Simulation summary

r²SCAN gives Ge1 Ni2 Zr1 (P63/mmc) a bulk resistivity at room temperature of 34.6 uOhm cm. GGA-PBEsol gives Co1 Ir3 (Pm-3m) a bulk resistivity at room temperature of 8.5 uOhm cm. r²SCAN predicts that C1 Hf4 N2 (I4/mmm) has a bulk resistivity at room temperature of 38.1 uOhm cm. r²SCAN predicts that TiZrC (P3m1) has a bulk resistivity at room temperature of 26.8 uOhm cm. GGA-PBEsol predicts that In2 La1 (Imma) has a bulk resistivity at room temperature of 80.7 uOhm cm. GGA-PBEsol gives Ag1 Cu1 La1 Zn3 (P-6m2) a bulk resistivity at room temperature of 20.0 uOhm cm. GGA-PBEsol predicts that Ag2 Cd1 Pt1 (P4mm) (remark: doubtful) has a bulk resistivity at room temperature of 3.6 uOhm cm. r²SCAN predicts that Mg2 Pt1 Si1 (P63/mmc) (fixed Mg2PtAl cell) has a bulk resistivity at room temperature of 15.1 uOhm cm.